{"formula": "monolayer of SnTe isostructural with SnS", "case": "biaxial strain of -4%, optimized from a polar starting geometry", "xc": "r²SCAN+rVV10", "remark": "not checked against measurements; it has no polar well", "shortest Sn-Te distance (Sn with 5 neighbors) [Å]": 2.92, "longest Sn-Te distance (Sn with 5 neighbors) [Å]": 3.10}